Relaxed structures from a DFT study of Mg on Si's site next to interstitial H in SiC (P63mc)

They can include metastable forms and reference structures, such as a clean host or a free molecule. Learned potentials proposed many of the starting structures, and made any amorphous part.

A periodic cell (C200HMgSi199, charge +1, net moment 2 μB), relaxed in r2SCAN:
401
Lattice="15.3894 0 0 -7.6947 13.3276 0 0 0 20.1543" pbc="T T T"
Si 12.311 0 -0.002
Si 10.773 2.666 -0.002
Si -3.078 5.332 -0.001
Si -0.001 5.332 -0.002
Si 9.234 5.332 -0.001
Si -4.617 7.997 -0.001
Si -1.54 7.997 -0.001
Si 7.695 7.998 -0.002
Si -6.156 10.662 -0.002
Si -3.078 10.661 -0.001
Si 0 10.662 -0.002
Si 3.078 10.663 -0.002
Si 6.155 10.663 -0.002
C -0.001 -0.001 1.886
C 3.078 -0.001 1.887
C 6.156 -0.001 1.887
C 9.234 0 1.886
C 12.311 0 1.887
C -1.54 2.666 1.887
C 1.538 2.665 1.887
C 4.617 2.665 1.886
C 7.696 2.666 1.887
C 10.773 2.666 1.887
C -3.078 5.331 1.889
C -0.001 5.331 1.888
C 3.078 5.332 1.887
C 6.156 5.332 1.887
C 9.235 5.332 1.888
C -4.617 7.997 1.889
C -1.539 7.996 1.889
C 1.538 7.997 1.887
C 4.617 7.998 1.886
C 7.695 7.997 1.888
C -6.156 10.661 1.888
C -3.078 10.661 1.888
C 0 10.661 1.887
C 3.078 10.662 1.887
C 6.156 10.662 1.888
Si -0.003 1.775 2.512
Si 3.078 1.776 2.512
Si 6.157 1.776 2.511
Si 9.236 1.776 2.513
Si 12.311 1.776 2.515
Si -1.539 4.443 2.517
Si 1.538 4.443 2.513
Si 4.618 4.443 2.512
Si 7.696 4.443 2.514
Si 10.773 4.443 2.517
Si -3.078 7.108 2.518
Si 0 7.108 2.517
Si 3.078 7.111 2.512
Si 6.156 7.11 2.513
Si 9.234 7.108 2.517
Si -4.617 9.773 2.517
Si -1.539 9.773 2.517
Si 1.539 9.774 2.515
Si 4.617 9.775 2.516
Si 7.694 9.774 2.516
Si -6.158 12.438 2.513
Si -3.078 12.437 2.514
Si 0.002 12.438 2.513
Si 3.078 12.439 2.516
Si 6.155 12.439 2.516
C -0.004 1.774 4.407
C 3.079 1.776 4.411
C 6.16 1.775 4.409
C 9.237 1.775 4.409
C 12.311 1.776 4.411
C -1.538 4.442 4.415
C 1.539 4.443 4.41
C 4.619 4.442 4.411
C 7.696 4.443 4.411
C 10.773 4.442 4.414
C -3.077 7.108 4.415
C 0.001 7.108 4.415
C 3.079 7.114 4.407
C 6.156 7.111 4.409
C 9.234 7.108 4.414
C -4.617 9.773 4.414
C -1.538 9.773 4.414
C 1.54 9.775 4.411
C 4.617 9.775 4.413
C 7.694 9.774 4.412
C -6.159 12.438 4.409
C -3.077 12.438 4.411
C 0.004 12.437 4.409
C 3.079 12.438 4.412
C 6.155 12.438 4.413
Si 12.311 -0.001 5.034
Si 1.532 2.66 5.017
Si 4.624 2.661 5.022
Si 7.701 2.663 5.024
Si 10.774 2.665 5.033
Si 13.848 2.664 5.03
Si -3.078 5.331 5.036
Si 0 5.331 5.035
Si 3.079 5.34 5.017
Si 6.158 5.336 5.024
Si 9.235 5.331 5.034
Si -4.616 7.996 5.035
Si -1.539 7.996 5.036
Si 1.539 8 5.03
Si 4.617 8 5.032
Si 7.695 7.998 5.033
Si -6.157 10.661 5.033
Si -3.077 10.661 5.034
Si 0.001 10.661 5.033
Si 3.078 10.663 5.034
Si 6.155 10.662 5.034
Si -4.62 13.324 5.024
Si -1.534 13.323 5.024
Si 1.542 13.326 5.033
Si 7.692 13.325 5.032
C 12.311 -0.001 6.925
C 1.535 2.657 6.906
C 4.635 2.655 6.937
C 7.709 2.659 6.911
C 10.775 2.663 6.923
C 13.845 2.661 6.922
C -3.077 5.33 6.927
C 0.003 5.329 6.932
C 3.083 5.339 6.906
C 6.158 5.342 6.912
C 9.235 5.331 6.926
C -4.616 7.996 6.926
C -1.538 7.996 6.927
C 1.541 8.003 6.922
C 4.617 8 6.925
C 7.695 7.999 6.924
C -3.077 10.661 6.926
C 0.003 10.661 6.923
C 3.079 10.663 6.925
C 6.155 10.663 6.925
C 9.231 10.661 6.924
C -4.625 13.32 6.912
C -1.526 13.319 6.911
C 1.542 13.326 6.924
C 7.692 13.326 6.925
Si 1.536 0.882 7.547
Si 4.624 0.851 7.536
Si 7.7 0.885 7.55
Si -0.016 3.546 7.548
Si 3.086 3.549 7.461
Si 6.192 3.567 7.536
Si 1.538 6.237 7.548
Si 4.621 6.225 7.547
Si 10.774 0.888 7.556
Si 13.847 0.885 7.556
Si 9.241 3.553 7.554
Si 12.308 3.554 7.555
Si -1.54 6.22 7.558
Si 7.7 6.224 7.553
Si 10.774 6.22 7.556
Si -3.078 8.884 7.556
Si -0.001 8.888 7.555
Si 3.079 8.89 7.556
Si 6.157 8.888 7.555
Si 9.234 8.885 7.554
Si -4.618 11.543 7.553
Si -1.535 11.545 7.554
Si 7.693 11.548 7.555
Si 1.54 11.55 7.556
Si 4.616 11.551 7.556
H 1.935 4.214 8.927
C 2.807 3.71 9.332
C 4.612 0.684 9.385
C 7.695 0.888 9.449
C 6.33 3.661 9.385
C 7.711 6.242 9.45
C -4.628 11.525 9.45
C 1.531 0.873 9.452
C 10.772 0.887 9.453
C 13.844 0.886 9.454
C -0.04 3.545 9.462
C 9.256 3.555 9.451
C 12.302 3.556 9.452
C -1.543 6.222 9.454
C 4.626 6.234 9.452
C 10.774 6.222 9.453
C 1.527 6.259 9.462
C -3.079 8.883 9.453
C -0.006 8.892 9.452
C 3.076 8.892 9.454
C 6.156 8.892 9.453
C 9.235 8.884 9.451
C -1.529 11.53 9.451
C 7.689 11.547 9.453
C 1.54 11.552 9.453
C 4.615 11.552 9.453
Mg 4.544 2.708 9.997
Si 9.235 -0.001 10.078
Si 1.46 2.616 10.112
Si 7.715 2.664 10.083
Si 10.777 2.66 10.081
Si 13.822 2.661 10.083
Si -0.016 5.34 10.089
Si 9.238 5.333 10.078
Si 12.308 5.331 10.079
Si 3.081 5.424 10.112
Si 6.168 5.36 10.088
Si -4.617 7.997 10.079
Si -1.541 8 10.079
Si 1.529 8.024 10.083
Si 4.619 8.015 10.08
Si 7.693 8.012 10.084
Si -3.077 10.657 10.078
Si 0.007 10.661 10.081
Si 3.078 10.668 10.079
Si 6.15 10.665 10.079
Si 9.22 10.656 10.084
Si -4.636 13.302 10.088
Si -1.527 13.311 10.083
Si 4.612 13.325 10.079
Si 7.679 13.317 10.08
C 6.155 -0.001 11.97
C 9.232 0.001 11.967
C 12.308 0 11.968
C 15.385 -0.001 11.969
C 1.532 2.66 11.978
C 7.695 2.667 11.97
C 10.771 2.665 11.969
C 13.843 2.664 11.971
C -3.08 5.332 11.967
C -0.003 5.333 11.971
C 3.079 5.34 11.978
C 6.157 5.34 11.973
C 9.233 5.332 11.966
C -4.618 7.998 11.966
C -1.54 7.998 11.967
C 1.536 8.004 11.971
C 4.616 8.001 11.969
C 7.694 8.001 11.969
C -3.08 10.662 11.966
C 0 10.663 11.969
C 3.076 10.665 11.968
C 6.153 10.664 11.968
C 9.229 10.661 11.969
C -4.623 13.322 11.973
C 4.612 2.669 12.135
Si -0.014 1.772 12.609
Si 3.068 1.767 12.615
Si 6.16 1.775 12.609
Si 9.234 1.777 12.602
Si 12.306 1.775 12.604
Si -1.544 4.442 12.602
Si 1.534 4.446 12.603
Si 7.696 4.444 12.601
Si 10.771 4.443 12.599
Si 4.621 4.456 12.615
Si -3.08 7.109 12.598
Si -0.002 7.113 12.602
Si 3.075 7.123 12.609
Si 6.156 7.117 12.604
Si 9.233 7.11 12.599
Si -4.619 9.773 12.599
Si -1.54 9.775 12.599
Si 1.538 9.779 12.604
Si 4.614 9.779 12.602
Si 7.691 9.776 12.603
Si -6.163 12.435 12.604
Si -3.078 12.437 12.601
Si 0.001 12.439 12.602
Si 3.076 12.441 12.6
Si 6.15 12.439 12.602
C -0.005 1.777 14.498
C 3.068 1.771 14.514
C 6.163 1.773 14.513
C 9.234 1.778 14.495
C 12.309 1.777 14.496
C -1.541 4.443 14.495
C 1.538 4.443 14.495
C 7.694 4.444 14.496
C 10.772 4.443 14.493
C 4.617 4.454 14.514
C -3.079 7.109 14.493
C -0.001 7.11 14.495
C 3.076 7.113 14.498
C 6.155 7.112 14.496
C 9.232 7.109 14.493
C -4.618 9.774 14.493
C -1.54 9.774 14.493
C 1.538 9.776 14.496
C 4.615 9.776 14.495
C 7.693 9.775 14.495
C -6.16 12.438 14.496
C -3.079 12.439 14.496
C 0 12.438 14.495
C 3.076 12.44 14.494
C 6.153 12.44 14.495
Si 9.233 0 15.119
Si 12.309 0 15.119
Si 1.531 2.666 15.123
Si 4.617 2.666 15.116
Si 7.699 2.666 15.122
Si 10.772 2.667 15.119
Si 13.846 2.666 15.121
Si -3.08 5.332 15.117
Si -0.003 5.333 15.118
Si 3.073 5.337 15.123
Si 6.16 5.338 15.123
Si 9.234 5.333 15.118
Si -4.618 7.997 15.117
Si -1.541 7.998 15.117
Si 1.536 8 15.121
Si 4.616 8 15.121
Si 7.695 7.999 15.119
Si -3.079 10.661 15.118
Si -0.001 10.662 15.119
Si 3.076 10.664 15.119
Si 6.154 10.663 15.119
Si 9.232 10.661 15.119
Si -4.621 13.321 15.123
Si -1.537 13.323 15.122
Si 7.691 13.326 15.121
C -0.001 0 17.007
C 6.155 -0.001 17.01
C 9.233 0.001 17.006
C 12.31 0 17.006
C -1.541 2.666 17.007
C 1.537 2.667 17.009
C 4.616 2.666 17.007
C 7.695 2.667 17.01
C 10.772 2.667 17.006
C -3.079 5.332 17.005
C -0.001 5.332 17.006
C 3.076 5.333 17.009
C 6.156 5.333 17.01
C 9.234 5.332 17.006
C -4.618 7.997 17.005
C -1.54 7.997 17.005
C 1.537 7.998 17.007
C 4.616 7.998 17.007
C 7.695 7.997 17.006
C -6.157 10.662 17.006
C -3.079 10.662 17.006
C -0.001 10.662 17.006
C 3.077 10.663 17.006
C 6.155 10.663 17.006
C -4.618 13.326 17.01
Si 1.537 0.888 17.637
Si 4.616 0.889 17.636
Si 7.695 0.889 17.637
Si 10.772 0.889 17.636
Si 13.849 0.889 17.637
Si -0.003 3.556 17.637
Si 3.077 3.555 17.636
Si 6.155 3.555 17.636
Si 9.235 3.556 17.637
Si 12.31 3.555 17.636
Si -1.541 6.221 17.636
Si 1.536 6.222 17.637
Si 4.616 6.221 17.637
Si 7.696 6.221 17.637
Si 10.772 6.221 17.636
Si -3.079 8.885 17.636
Si -0.002 8.886 17.636
Si 3.077 8.887 17.637
Si 6.156 8.886 17.637
Si 9.234 8.885 17.636
Si -4.618 11.548 17.637
Si -1.54 11.549 17.637
Si 1.538 11.551 17.636
Si 4.616 11.551 17.637
Si 7.694 11.55 17.637
C 1.538 0.889 19.531
C 4.616 0.888 19.531
C 7.695 0.889 19.531
C 10.772 0.889 19.531
C 13.85 0.889 19.531
C -0.001 3.555 19.532
C 3.077 3.554 19.531
C 6.156 3.555 19.531
C 9.234 3.555 19.532
C 12.311 3.555 19.531
C -1.54 6.22 19.531
C 1.538 6.22 19.532
C 4.616 6.22 19.531
C 7.695 6.22 19.532
C 10.773 6.22 19.531
C -3.078 8.885 19.531
C -0.001 8.885 19.531
C 3.077 8.886 19.531
C 6.156 8.886 19.531
C 9.234 8.885 19.531
C -4.617 11.55 19.532
C -1.54 11.55 19.532
C 1.538 11.551 19.531
C 4.616 11.551 19.531
C 7.694 11.55 19.531
Si 3.077 -0.001 20.152
Si 6.156 -0.001 20.152
Si 9.234 0 20.152
Si 15.388 -0.001 20.151
Si -1.54 2.666 20.152
Si 1.538 2.666 20.152
Si 4.617 2.666 20.15
Si 7.695 2.666 20.152
Si 3.077 5.332 20.152
Si 6.156 5.332 20.152
Si 1.538 7.998 20.152
Si 4.617 7.998 20.151

A periodic cell (C200HMgSi199, net moment 1 μB), relaxed in r2SCAN:
401
Lattice="15.3894 0 0 -7.6947 13.3276 0 0 0 20.1543" pbc="T T T"
Si 3.076 0 -0.001
Si 6.155 0 0.002
Si 9.234 0.001 -0.001
Si 1.537 2.667 0
Si 4.615 2.666 0.003
Si 7.694 2.666 0.002
Si 10.772 2.665 0
Si -3.077 5.331 0
Si -0.001 5.332 0
Si 3.076 5.333 0.003
Si 6.155 5.332 0.004
Si 9.233 5.332 0.002
Si -4.616 7.998 0
Si -1.539 7.997 0
Si 1.538 7.997 0
Si 4.615 7.998 0.001
Si 7.694 7.998 0
Si -6.156 10.662 -0.001
Si -3.079 10.661 0
Si 0 10.661 0
C 0.001 -0.001 1.886
C 3.077 -0.001 1.886
C 6.156 0 1.89
C 9.235 0 1.888
C -1.537 2.666 1.885
C 1.539 2.666 1.888
C 4.617 2.665 1.892
C 7.696 2.665 1.89
C 10.774 2.664 1.888
C -3.076 5.331 1.888
C 0.001 5.331 1.889
C 3.077 5.331 1.891
C 6.157 5.33 1.892
C 9.234 5.33 1.891
C -4.615 7.997 1.888
C -1.538 7.996 1.889
C 1.54 7.996 1.889
C 4.617 7.996 1.888
C 7.695 7.998 1.886
C -6.156 10.662 1.887
C -3.078 10.66 1.887
C 0.001 10.66 1.888
C 3.079 10.66 1.885
C 6.157 10.661 1.886
C 4.62 13.326 1.882
Si 0.001 1.776 2.517
Si 3.076 1.775 2.517
Si 6.158 1.778 2.522
Si 9.233 1.778 2.519
Si 12.316 1.774 2.512
Si -1.537 4.442 2.519
Si 1.539 4.442 2.521
Si 4.616 4.443 2.521
Si 7.695 4.439 2.523
Si 10.775 4.442 2.517
Si -3.077 7.108 2.519
Si 0.001 7.107 2.52
Si 3.079 7.108 2.521
Si 6.157 7.109 2.517
Si 9.234 7.11 2.515
Si -4.617 9.773 2.518
Si -1.538 9.773 2.518
Si 1.54 9.773 2.518
Si 4.618 9.773 2.517
Si 7.695 9.773 2.518
Si -6.156 12.438 2.517
Si -3.08 12.437 2.514
Si 0.001 12.437 2.515
Si 3.082 12.437 2.512
Si 6.158 12.438 2.516
C 0.003 1.774 4.411
C 3.076 1.773 4.408
C 6.16 1.777 4.42
C 9.236 1.776 4.417
C 12.321 1.771 4.403
C -1.536 4.441 4.414
C 1.541 4.441 4.416
C 4.617 4.442 4.413
C 7.697 4.439 4.421
C 10.777 4.442 4.409
C -3.076 7.107 4.414
C 0.002 7.107 4.415
C 3.08 7.107 4.416
C 6.158 7.11 4.409
C 9.235 7.112 4.407
C -4.616 9.773 4.412
C -1.538 9.773 4.414
C 1.541 9.772 4.414
C 4.621 9.771 4.411
C 7.697 9.773 4.413
C -6.155 12.436 4.412
C -3.082 12.435 4.406
C 0.002 12.436 4.408
C 3.087 12.434 4.403
C 6.161 12.436 4.411
Si -1.533 2.662 5.033
Si 1.54 2.663 5.036
Si 4.612 2.662 5.032
Si 10.786 2.66 5.021
Si -3.075 5.33 5.037
Si 0.002 5.329 5.039
Si 3.08 5.329 5.041
Si 6.156 5.335 5.033
Si 9.238 5.337 5.025
Si -4.615 7.997 5.035
Si -1.537 7.995 5.037
Si 1.541 7.995 5.038
Si 4.62 7.995 5.037
Si 7.697 7.996 5.036
Si -6.155 10.661 5.037
Si -3.078 10.66 5.034
Si 0.002 10.66 5.035
Si 3.083 10.659 5.032
Si 6.159 10.66 5.036
Si -7.692 13.325 5.035
Si -4.618 13.325 5.035
Si -1.544 13.322 5.02
Si 1.551 13.32 5.018
Si 4.624 13.324 5.031
Si 7.699 2.664 5.059
C -1.528 2.661 6.921
C 1.539 2.662 6.924
C 4.603 2.657 6.909
C 10.803 2.654 6.897
C -3.074 5.33 6.928
C 0.003 5.33 6.928
C 3.08 5.329 6.931
C 6.156 5.343 6.911
C 9.241 5.35 6.902
C -4.614 7.999 6.924
C -1.537 7.996 6.927
C 1.542 7.995 6.928
C 4.62 7.997 6.925
C 7.698 7.996 6.925
C -6.154 10.66 6.926
C -3.08 10.658 6.923
C 0.002 10.66 6.926
C 3.087 10.655 6.921
C 6.16 10.659 6.925
C -7.691 13.324 6.925
C -4.617 13.324 6.924
C -1.555 13.311 6.9
C 1.564 13.308 6.897
C 4.626 13.322 6.921
C 7.703 2.663 6.983
Si 7.702 0.814 7.51
Si 10.784 0.885 7.543
Si 9.31 3.584 7.531
Si 1.54 0.887 7.557
Si 4.615 0.888 7.551
Si 13.857 0.886 7.554
Si 3.073 3.55 7.564
Si 0.005 3.551 7.557
Si 6.103 3.579 7.562
Si 12.33 3.55 7.556
Si -1.535 6.219 7.558
Si 1.542 6.218 7.56
Si 4.618 6.223 7.564
Si 7.697 6.217 7.554
Si 10.779 6.225 7.559
Si -3.076 8.884 7.556
Si 0.003 8.882 7.557
Si 3.082 8.882 7.556
Si 6.158 8.883 7.558
Si 9.235 8.884 7.558
Si -4.617 11.549 7.557
Si -1.542 11.542 7.554
Si 1.55 11.537 7.55
Si 4.623 11.547 7.554
Si 7.697 11.549 7.557
C 7.7 0.596 9.353
C 4.613 0.89 9.45
C 10.781 0.888 9.441
C 5.993 3.64 9.395
C 9.472 3.678 9.36
C 1.562 11.513 9.447
C 1.537 0.887 9.454
C 13.858 0.886 9.451
C 3.045 3.55 9.46
C 0.006 3.555 9.453
C 12.365 3.552 9.451
C -1.533 6.223 9.454
C 1.538 6.222 9.455
C 4.606 6.246 9.46
C 7.696 6.217 9.451
C 10.791 6.25 9.456
C -3.074 8.887 9.452
C 0.001 8.883 9.453
C 3.08 8.883 9.452
C 6.158 8.886 9.454
C 9.233 8.887 9.455
C -1.553 11.524 9.453
C 4.624 11.548 9.451
C 7.696 11.55 9.453
C -4.62 11.55 9.454
Mg 7.763 2.629 9.571
Si 3.075 0.002 10.076
Si 12.319 -0.001 10.072
Si -1.517 2.663 10.077
Si 1.53 2.665 10.079
Si 4.601 2.685 10.069
Si 10.816 2.682 10.061
Si -3.071 5.332 10.074
Si 0.003 5.33 10.076
Si 3.077 5.331 10.076
Si 6.14 5.329 10.07
Si 9.246 5.343 10.075
Si -4.615 8.01 10.082
Si -1.537 7.997 10.077
Si 1.541 7.996 10.077
Si 4.616 8.004 10.08
Si 7.694 7.993 10.076
Si 3.095 10.65 10.079
Si -3.092 10.656 10.083
Si 0.003 10.658 10.076
Si 6.16 10.661 10.076
Si 9.231 10.662 10.078
Si -7.693 13.325 10.076
Si -1.564 13.312 10.086
Si 1.567 13.293 10.072
H 7.214 2.938 11.192
C -0.002 0 11.967
C 3.075 0.001 11.969
C 6.15 0.005 11.977
C 9.231 0.001 11.959
C 12.311 0.002 11.963
C -1.538 2.665 11.968
C 1.532 2.665 11.97
C 4.611 2.665 11.975
C 10.773 2.671 11.956
C -3.079 5.332 11.965
C -0.001 5.332 11.966
C 3.077 5.332 11.969
C 6.154 5.334 11.975
C 9.229 5.333 11.974
C -4.617 8.001 11.97
C -1.54 7.999 11.966
C 1.538 7.999 11.967
C 4.614 8.002 11.97
C 7.693 7.998 11.968
C -6.158 10.663 11.968
C -3.082 10.662 11.97
C -0.001 10.665 11.965
C 3.079 10.664 11.968
C 6.155 10.663 11.967
C 7.648 2.69 12.152
Si -0.003 1.777 12.601
Si 3.07 1.78 12.6
Si 9.238 1.78 12.578
Si 12.31 1.779 12.594
Si -1.54 4.443 12.596
Si 1.537 4.443 12.598
Si 4.615 4.444 12.605
Si 10.77 4.446 12.597
Si -3.079 7.109 12.597
Si -0.001 7.109 12.596
Si 3.077 7.109 12.598
Si 6.151 7.112 12.599
Si 9.234 7.113 12.6
Si -4.621 9.775 12.602
Si -1.541 9.775 12.597
Si 1.539 9.775 12.596
Si 4.617 9.776 12.601
Si 7.693 9.775 12.598
Si -6.159 12.44 12.598
Si -3.085 12.437 12.603
Si -0.004 12.441 12.598
Si 3.079 12.442 12.596
Si 6.155 12.44 12.596
Si 6.108 1.761 12.672
Si 7.689 4.492 12.669
C -0.005 1.778 14.496
C 3.07 1.778 14.498
C 6.132 1.768 14.543
C 9.223 1.784 14.482
C 12.306 1.78 14.49
C -1.542 4.444 14.493
C 1.536 4.444 14.495
C 4.615 4.444 14.504
C 10.768 4.447 14.495
C 7.692 4.467 14.541
C -3.08 7.11 14.493
C -0.002 7.11 14.492
C 3.076 7.11 14.494
C 6.151 7.114 14.498
C 9.233 7.113 14.497
C -4.619 9.776 14.496
C -1.541 9.776 14.493
C 1.536 9.776 14.492
C 4.614 9.778 14.495
C 7.692 9.776 14.494
C -6.159 12.44 14.494
C -3.083 12.438 14.498
C -0.006 12.443 14.495
C 3.073 12.444 14.491
C 6.152 12.442 14.492
Si 3.073 0.001 15.119
Si 9.228 0.006 15.113
Si 12.308 0.003 15.114
Si 15.386 0.001 15.117
Si 1.533 2.667 15.119
Si 4.601 2.669 15.138
Si 7.686 2.671 15.128
Si 10.766 2.669 15.113
Si 13.846 2.667 15.115
Si -3.08 5.333 15.116
Si -0.002 5.333 15.116
Si 3.074 5.333 15.12
Si 6.146 5.343 15.137
Si 9.237 5.342 15.136
Si -4.618 7.999 15.118
Si -1.54 7.998 15.116
Si 1.537 7.998 15.116
Si 4.613 8.001 15.118
Si 7.692 8 15.119
Si -3.081 10.662 15.119
Si -0.002 10.664 15.116
Si 3.074 10.666 15.115
Si 6.153 10.665 15.116
Si 9.231 10.664 15.117
Si -1.547 13.32 15.136
C 3.075 0.001 17.008
C 9.23 0.004 17.003
C 12.309 0.002 17.003
C 15.387 0.001 17.005
C 1.535 2.668 17.008
C 4.609 2.669 17.02
C 7.692 2.668 17.014
C 10.768 2.667 17.003
C 13.847 2.667 17.004
C -3.08 5.333 17.006
C -0.002 5.333 17.005
C 3.074 5.333 17.009
C 6.149 5.336 17.02
C 9.236 5.336 17.019
C -4.618 7.998 17.007
C -1.54 7.998 17.005
C 1.537 7.998 17.005
C 4.614 7.999 17.007
C 7.693 7.998 17.008
C -6.158 10.663 17.006
C -3.079 10.662 17.008
C -0.002 10.663 17.006
C 3.075 10.665 17.004
C 6.154 10.664 17.005
C -1.542 13.324 17.019
Si 1.536 0.89 17.636
Si 4.613 0.889 17.643
Si 7.692 0.889 17.641
Si 10.77 0.89 17.634
Si 13.848 0.89 17.634
Si -0.003 3.556 17.635
Si 3.072 3.558 17.643
Si 6.151 3.557 17.644
Si 9.232 3.556 17.64
Si 12.309 3.555 17.634
Si -1.54 6.221 17.635
Si 1.536 6.222 17.637
Si 4.611 6.223 17.643
Si 7.693 6.223 17.642
Si 10.774 6.222 17.642
Si -3.079 8.886 17.637
Si -0.001 8.886 17.635
Si 3.075 8.887 17.635
Si 6.153 8.887 17.636
Si 9.233 8.886 17.637
Si -1.541 11.548 17.642
Si -4.619 11.551 17.637
Si 1.537 11.553 17.634
Si 4.615 11.552 17.634
Si 7.693 11.552 17.636
C 1.538 0.89 19.531
C 4.615 0.889 19.535
C 7.694 0.889 19.534
C 10.772 0.889 19.529
C 13.85 0.889 19.528
C -0.001 3.555 19.53
C 3.075 3.556 19.537
C 6.155 3.555 19.537
C 9.233 3.555 19.534
C 12.31 3.555 19.53
C -1.539 6.22 19.531
C 1.537 6.221 19.532
C 4.614 6.221 19.537
C 7.694 6.221 19.536
C 10.773 6.221 19.535
C -3.078 8.885 19.531
C -0.001 8.885 19.531
C 3.076 8.886 19.53
C 6.154 8.886 19.531
C 9.234 8.885 19.531
C -1.54 11.549 19.535
C -4.617 11.55 19.531
C 1.538 11.552 19.53
C 4.616 11.551 19.528
C 7.694 11.551 19.53
Si 12.312 0 20.15
Si -0.001 0 20.152
Si -1.539 2.666 20.151
Si 3.077 10.662 20.151
Si 6.155 10.662 20.152
